- Mo3Al8 in C2/m: hybrid DFT (HSE06) (remark: doubtful: the average over energy may be far from the value at the Fermi level itself, and can even change the other way) DOS near E<sub>F</sub> (about ±0.4 eV) 0.073 states/eV per atom
- BiRh<sub>4</sub>Sb<sub>3</sub>Sr<sub>2</sub> in C222, No. 21, arsenic on the antimony site (As<sub>Sb</sub>) (5-fold site), 1 out of 9: AM05 DOS near E<sub>F</sub> (about ±0.4 eV) 0.663 states/eV per atom
- N<sub>2</sub>O<sub>3</sub>Zr<sub>8</sub> in C2/m, No. 12: DFT (r2SCAN) DOS near E<sub>F</sub> (about ±0.4 eV) 0.404 states/eV per atom
- Pb<sub>3</sub>Sr in Pm-3m, No. 221: DFT (PBEsol) DOS near E<sub>F</sub> (about ±0.4 eV) 0.431 states/eV per atom, G<sub>Hill</sub> 23.66 GPa, VRH Young's modulus 59.68 GPa, stiffness matrix element C11 66.58 GPa, stiffness matrix element C12 29.23 GPa, stiffness matrix element C44 27.71 GPa